Computed values

When an O atom (bonded to 1 In, 1 Ga and 2 Zn; 3.63 Å from the defect) at an O vacancy (charge 0; the missing O was bonded to 1 In and 3 Zn; nearest metals In at 1.4 Å, Zn at 1.7 Å, Zn at 2.1 Å, Zn at 2.4 Å and Ga at 3.7 Å) in a-InGaZnO4 (cooling rate 270 K/ps) is calculated with r²SCAN (remark: not checked against measurements; a learned potential made the glass; with the core hole its sign may differ), the O 1s XPS binding energy shift (initial-state approximation) referenced to the mean of all O sites in the defect-free film is 0.92 eV and the O 1s binding energy shift in the initial-state approximation, relative to the same atom without the defect is 0.06 eV.
We ran r²SCAN on an O atom (bonded to 1 Ga and 2 Zn; 3.70 Å from the defect) at an O vacancy holding two H (charge +2; as one H on metal and a hydroxyl; the missing O was bonded to 1 In, 1 Ga and 2 Zn; nearest metals In at 2.0 Å, Zn at 2.2 Å, Zn at 2.4 Å, Ga at 2.6 Å and Zn at 3.5 Å) in amorphous In-Ga-Zn oxide (In:Ga:Zn = 1:1:2) (remark: not checked against measurements; a learned potential made the glass; includes a lasting rearrangement of the glass; without the cell's charged background, about 0.2 eV higher per unit of positive charge; with the core hole its sign may differ) and found that its O 1s XPS binding energy shift (initial-state approximation) referenced to the mean of all O sites in the defect-free film is 0.25 eV and its O 1s binding energy shift in the initial-state approximation, relative to the same atom without the defect is 0.20 eV.
When an O atom (bonded to 2 In and 2 Zn; 3.14 Å from the defect) at an O vacancy holding one H (charge +1; as H on metal; the missing O was bonded to 3 In and 1 Zn; nearest metals In at 1.9 Å, Zn at 2.0 Å, In at 2.5 Å, In at 3.1 Å and Zn at 3.5 Å) in amorphous InGaZnO_x (In/Ga/Zn molar ratio 4/2/3) is calculated with r²SCAN (remark: not checked against measurements; a learned potential made the glass; without the cell's charged background, about 0.2 eV higher per unit of positive charge; with the core hole its sign may differ), the O 1s XPS binding energy shift (initial-state approximation) referenced to the mean of all O sites in the defect-free film is 0.24 eV and the O 1s binding energy shift in the initial-state approximation, relative to the same atom without the defect is 0.02 eV.
We ran r²SCAN on an O atom (bonded to 2 In and 1 Ga; 2.81 Å from the defect) at an O vacancy (charge +2; the missing O was bonded to 3 In; nearest metals In at 2.6 Å, In at 2.6 Å, In at 2.7 Å, In at 3.1 Å and In at 3.5 Å) in amorphous InGaZnO_x (In/Ga/Zn molar ratio 3/1/1) (remark: not checked against measurements; a learned potential made the glass; without the cell's charged background, about 0.2 eV higher per unit of positive charge; with the core hole its sign may differ) and found that its O 1s XPS binding energy shift (initial-state approximation) referenced to the mean of all O sites in the defect-free film is -0.08 eV and its O 1s binding energy shift in the initial-state approximation, relative to the same atom without the defect is 0.37 eV.
We ran r²SCAN on an O atom (bonded to 3 Ga; 2.12 Å from the defect) at an O vacancy (charge +2; the missing O was bonded to 2 Ga and 1 Zn; nearest metals Ga at 2.0 Å, Zn at 2.4 Å, Ga at 2.9 Å, Ga at 3.0 Å and Ga at 3.1 Å) in amorphous Ga-Zn-O with Ga:Zn = 5:1 (remark: not checked against measurements; a learned potential made the glass; includes a lasting rearrangement of the glass; without the cell's charged background, about 0.2 eV higher per unit of positive charge; with the core hole its sign may differ) and found that its O 1s XPS binding energy shift (initial-state approximation) referenced to the mean of all O sites in the defect-free film is 0.56 eV and its O 1s binding energy shift in the initial-state approximation, relative to the same atom without the defect is 0.45 eV.
We ran r²SCAN on an O atom (bonded to 3 Ga; 2.94 Å from the defect) at an O vacancy holding one H (charge +1; as H on metal; the missing O was bonded to 3 Ga; nearest metals Ga at 1.7 Å, Ga at 1.9 Å, Ga at 2.1 Å, Ga at 3.3 Å and Ga at 3.4 Å) in amorphous Ga2O3 (a-Ga2O3) (remark: not checked against measurements; a learned potential made the glass; without the cell's charged background, about 0.2 eV higher per unit of positive charge; with the core hole its sign may differ) and found that its O 1s XPS binding energy shift (initial-state approximation) referenced to the mean of all O sites in the defect-free film is 0.41 eV and its O 1s binding energy shift in the initial-state approximation, relative to the same atom without the defect is 0.53 eV.
We ran r²SCAN on an O atom (bonded to 3 In and 1 Ga; 2.55 Å from the defect) at interstitial H (charge +1; as a hydroxyl; nearest metals In at 2.4 Å, In at 2.5 Å, Ga at 2.6 Å, In at 2.8 Å and In at 3.0 Å) in amorphous In-Ga-Zn oxide (In:Ga:Zn = 2:1:1) (remark: not checked against measurements; a learned potential made the glass; without the cell's charged background, about 0.2 eV higher per unit of positive charge; with the core hole its sign may differ) and found that its O 1s XPS binding energy shift (initial-state approximation) referenced to the mean of all O sites in the defect-free film is 0.52 eV and its O 1s binding energy shift in the initial-state approximation, relative to the same atom without the defect is 0.09 eV.
We ran r²SCAN on an O atom (bonded to 2 In, 1 Ga and 1 Zn; 3.20 Å from the defect) at an O vacancy (charge 0; the missing O was bonded to 2 In, 1 Ga and 1 Zn; nearest metals Zn at 1.5 Å, In at 1.9 Å, Ga at 2.5 Å, In at 2.6 Å and Zn at 3.1 Å) in amorphous InGaZnO_x (In/Ga/Zn molar ratio 2/1/2) (remark: not checked against measurements; a learned potential made the glass; with the core hole its sign may differ) and found that its O 1s XPS binding energy shift (initial-state approximation) referenced to the mean of all O sites in the defect-free film is 0.33 eV and its O 1s binding energy shift in the initial-state approximation, relative to the same atom without the defect is -0.16 eV.
When an O atom (bonded to 1 In and 2 Zn; 2.82 Å from the defect) at interstitial H (charge -1; as H on metal; nearest metals Zn at 1.6 Å, Zn at 1.7 Å, Ga at 2.3 Å, Zn at 2.8 Å and In at 3.1 Å) in amorphous In-Ga-Zn oxide (In:Ga:Zn = 1:3:6) is calculated with r²SCAN (remark: not checked against measurements; a learned potential made the glass; usually not the lowest form at this charge; without the cell's charged background, about 0.2 eV higher per unit of positive charge; with the core hole its sign may differ), the O 1s XPS binding energy shift (initial-state approximation) referenced to the mean of all O sites in the defect-free film is -0.11 eV and the O 1s binding energy shift in the initial-state approximation, relative to the same atom without the defect is -0.33 eV.
When an O atom (bonded to 1 In and 3 Zn; 3.12 Å from the defect) at an O vacancy holding one H (charge +1; as H on metal; the missing O was bonded to 1 In, 1 Ga and 2 Zn; nearest metals Zn at 1.9 Å, In at 2.0 Å, Ga at 2.9 Å, Zn at 3.5 Å and Zn at 3.6 Å) in amorphous InGaZnO_x (In/Ga/Zn molar ratio 5/1/6) is calculated with r²SCAN (remark: not checked against measurements; a learned potential made the glass; includes a lasting rearrangement of the glass; without the cell's charged background, about 0.2 eV higher per unit of positive charge; with the core hole its sign may differ), the O 1s XPS binding energy shift (initial-state approximation) referenced to the mean of all O sites in the defect-free film is -0.07 eV and the O 1s binding energy shift in the initial-state approximation, relative to the same atom without the defect is -0.04 eV.
When an O atom (bonded to 1 In and 2 Ga; 2.66 Å from the defect) at interstitial H (charge +1; as a hydroxyl; nearest metals Ga at 2.4 Å, Ga at 2.5 Å, Ga at 2.5 Å, Ga at 2.7 Å and In at 3.2 Å) in amorphous In-Ga-Zn oxide (In:Ga:Zn = 1:3:2) is calculated with r²SCAN (remark: not checked against measurements; a learned potential made the glass; without the cell's charged background, about 0.2 eV higher per unit of positive charge; with the core hole its sign may differ), the O 1s XPS binding energy shift (initial-state approximation) referenced to the mean of all O sites in the defect-free film is 0.14 eV and the O 1s binding energy shift in the initial-state approximation, relative to the same atom without the defect is 0.12 eV.
When an O atom (bonded to 3 Ga; 3.06 Å from the defect) at an O vacancy holding one H (charge +1; as H on metal; the missing O was bonded to 3 Ga; nearest metals Ga at 1.9 Å, Ga at 2.1 Å, Ga at 2.3 Å, In at 3.0 Å and Ga at 3.4 Å) in amorphous In-Ga oxide (In:Ga = 1:5) is calculated with r²SCAN (remark: not checked against measurements; a learned potential made the glass; without the cell's charged background, about 0.2 eV higher per unit of positive charge; with the core hole its sign may differ), the O 1s XPS binding energy shift (initial-state approximation) referenced to the mean of all O sites in the defect-free film is 1.11 eV and the O 1s binding energy shift in the initial-state approximation, relative to the same atom without the defect is 0.45 eV.